First-principles data

We ran DD-r²SCAN on the point defect P$_\text{Ga}$ in wurtzite GaN (space group P6$_3$mc) (most stable configuration of each charge state) (remark: not checked against measurements) and found that its lowest principal elastic dipole moment at charge +2 and E$_F$ = E$_v$ (positive sign: defect expands the lattice) is -10.5 eV, its elastic dipole P$_{mid}$ (intermediate eigenvalue, positive for outward expansion of the crystal), charge +2, E$_F$ = VBM is -4.8 eV and its largest principal value of the elastic dipole tensor in charge state +2 with the Fermi level at the VBM (positive for lattice expansion) is -4.8 eV.

We ran hybrid DFT (HSE06) on Na adsorbed on free-standing single-layer 2H-MoSe$_2$ (remark: depends on the cell's size; not checked against measurements) and found that its defect formation energy in the neutral charge state, with the Na chemical potential set by bcc Na is 0.12 eV.